Calculated properties

Calculations on a C atom (in C9H17N2Zr; bonded to 3 H and N; one of 4 alike) of reacted ZrCp(NMe2)3 (split into C9H17N2Zr (on O) and C2H6N (on Si)) on dehydrated amorphous SiO2 with strained, exposed Si sites and 1.4 free OH/nm² (surface concentration Γ = 0.69 nm⁻²) with HSE06 ΔSCF on r²SCAN+rVV10 geometries (remark: not checked against measurements; one small patch, and a learned potential made the glass; the surface is metastable, as it has a lower form; other products may be lower) yield a C 1s core-level shift relative to C bonded to 3 H and N in gas-phase ZrCp(NMe2)3 of -0.01 eV.

Calculations on a C atom (in C2H5Zn; bonded to 2 H, C and Zn) of the adsorbed product of the step O-H* + ZnEt2 → O-ZnEt* + C2H6 on amorphous HfO2 with 6.7 OH per nm² (coverage 0.84 per nm²) with PBEsol ΔSCF on r²SCAN+rVV10 geometries (remark: not checked against measurements; one small patch, and a learned potential made the glass; the product may have lower forms) yield a C 1s core-level shift vs. C bonded to 2 H, C and Zn in gas-phase ZnEt2 of -1.16 eV.

Calculations on a C atom (bonded to 3 H and C) of intact adsorbed BuPO3H2 on adsorbate-free Cu (111) facet (surface concentration Γ = 0.67 nm⁻²) with PBEsol ΔSCF on r²SCAN+rVV10 geometries (remark: not checked against measurements) yield a core-level C 1s binding-energy shift (relative to C bonded to 3 H and C in gaseous BuPO3H2, after adding the adsorbate-free surface's work function) of -1.31 eV.

With r²SCAN ΔSCF on r²SCAN+rVV10 geometries, we obtain for a C atom (in a molecule with no bond to the surface; bonded to 2 H, O and C) of intact adsorbed EtOH on amorphous Si3N4 bearing 4.3 NH2 groups and 4.3 NH groups per square nanometer (surface concentration Γ = 0.86 nm⁻²) (remark: not checked against measurements; one small patch, and a learned potential made the glass; the surface is metastable, as it has a lower form) a C 1s XPS binding-energy shift from gaseous ethanol C bonded to 2 H, O and C of -1.50 eV, an initial-state part of the C 1s shift (relative to C bonded to 2 H, O and C in gaseous EtOH) of -0.30 eV and a final-state (screening) part of the C 1s shift (relative to C bonded to 2 H, O and C in gaseous EtOH) of -1.20 eV.

With RPBE ΔSCF on r²SCAN+rVV10 geometries, we obtain for a C atom (bonded to 3 H and N; one of 8 alike) of intact adsorbed Zr(NMe2)4 on adsorbate-free Mo (110) facet (surface concentration Γ = 0.89 nm⁻²) (remark: not checked against measurements) a core-level C 1s binding-energy shift (relative to C bonded to 3 H and N in gaseous Zr(NMe2)4, a mean over 8 such atoms, after adding the adsorbate-free surface's work function) of -0.81 eV.

Calculations on a C atom (in C10H9Co2O4; bonded to 2 C and 2 Co) of reacted dicobalt hexacarbonyl tert-butylacetylene (split into C10H9Co2O4 (on Ir), 2 × CO (on Ir) and H (on Ir)) on adsorbate-free Ir (111) facet (surface concentration Γ = 0.63 nm⁻²) with RPBE ΔSCF on r²SCAN+rVV10 geometries (remark: not checked against measurements; other products may be lower) yield a core-level C 1s binding-energy shift (relative to C bonded to 2 C and 2 Co in gaseous CCTBA, after adding the adsorbate-free surface's work function) of -1.38 eV.

Calculations on a C atom (in C8H24N4Zr; bonded to 3 H and N; one of 8 alike) of reacted Zr(NMe2)4 (split into C4H12F2N2Zr (with F2 from the slab, with no bond to the surface) and 2 × C2H6N (on Si)) on silicon (100) surface in the 2×1 reconstruction with one fluorine atom bonded to each dimer atom (surface concentration Γ = 0.85 nm⁻²) with HSE06 ΔSCF on r²SCAN+rVV10 geometries (remark: not checked against measurements; other products may be lower) yield a carbon 1s core-level binding-energy shift relative to gas-phase TDMAZ C bonded to 3 H and N, averaged over 8 atoms of 0.11 eV.

Calculations on a C atom (in C4H9S; bonded to 2 H and 2 C; 2.5 Å above the adsorbate-free surface's top heavy atom) of reacted BuSH (split into C4H9S (on Zr) and H (on O)) on clean monoclinic ZrO2(-111) surface (surface concentration Γ = 0.75 nm⁻²) with HSE06 ΔSCF on r²SCAN+rVV10 geometries (remark: not checked against measurements; other products may be lower) yield a core-level C 1s binding-energy shift (relative to C bonded to 2 H and 2 C in gaseous BuSH, 1.52 and 1.53 Å from its heavy neighbours) of -0.79 eV.